At the PBEsol level, Si: the Si(001) surface with 1 B, 2 Cl and 2 H added, structure 411cba shows an energy difference ΔE with respect to the starting configuration of -0.31 eV.